Formula, System, Method, Remark, Length of the shortest gallium–carbon bond [angstrom], Ga-C bond length (max) [angstrom], Smallest r(Ga–N) to a substrate atom [angstrom], Longest Ga–N bond length to the surface [angstrom], Vertical distance above the highest heavy atom of the adsorbate-free surface [angstrom]
"GaN(10-10) with coadsorbed NH2 and H, one on each first-layer Ga and N atom, respectively", "Ga atom (in C2H6Ga; bonded to 2 C, and to 2 N of the surface) of the adsorbed product of the step N-H* + GaMe3 → N-GaMe2* + CH4, coverage 1.01 per nm²", r²SCAN+rVV10, the product may have lower forms, 1.99, 2.00, 2.00, 2.03, 0.2